DFT results

1. LuIn3O6 (P1): r2SCAN bulk modulus B 167 GPa
2. Ca2HfZrO6 (P21/c, monoclinic): HSE06 formation energy from the elements -3.44 eV atom⁻¹
3. tin dioxide(310) (Pbca, orthorhombic): r2SCAN surface energy γ 1.40 J/m²
4. MgAl4As4Te (Pmn21), (010) surface: r²SCAN+rVV10 VBM depth below vacuum 5.03 eV
5. Cu2HfI6 (P-1), (110) surface: r²SCAN+rVV10 surface energy γ 0.07 J/m²
6. Bi16Ge3Si9O47(O2) (P1): HSE06 calculated VBM–CBM gap 4.96 eV
7. CdZn2F6(101) (P42/mnm, tetragonal): r2SCAN surface energy γ 0.58 J/m²
8. Hg3Mo8Se16 (P-3m1, trigonal): r²SCAN+rVV10 net magnetic moment μ 0.00 μ_B/atom
9. Ra6AgS5 (Cmcm, orthorhombic): r²SCAN+rVV10 bulk modulus B 37 GPa
10. TaCd6Al2 (I4/mmm): r2SCAN cell volume per atom 19.8 Å^3/atom
11. NaMo2O5(001) (P-1, triclinic): r2SCAN work function 3.13 eV
12. RuH (Fm-3m), (100) surface, sites: 1: RPA, on RPBE's structures RPA adsorption energy of H -0.23 eV
13. CaMgCd2S4 (Pc), (010) surface: r²SCAN+rVV10 surface energy γ 0.58 J/m²
14. Ir4Si3As2Te3(10-1) (C2, monoclinic): r²SCAN+rVV10 surface energy γ 1.59 J/m²
15. Co3Au2HgSn2 (Fmmm, orthorhombic): r2SCAN elastic shear modulus 18 GPa, Young modulus 49 GPa
16. MgCo3B2 (P6/mmm, hexagonal): r2SCAN net magnetic moment μ 0.00 μ_B/atom